DFT results

[ZnF3(H2O)2]− in water (trigonal bipyramidal, singlet) was studied in B3LYP-D4/C-PCM with no outer waters, where its minimum bond length r_min(Zn–F) equals 1.927 Å, its maximum bond length r_max(Zn–F) equals 1.933 Å and its Zn–O_w bond distance equals 2.268 Å.